According to HISS, the Sn-S pair (Sn_Ge–S_Ge) in α-Ge (total magnetic moment 0 μB for q = +2 and 1 μB for q = +1) (remark: such values missed their lab check) has an emission FWHM at 0 K for electron capture in charge state +2 of 0.05 eV and a luminescence band width at 0 K for capture of a hole by the defect with charge +1 of 0.06 eV.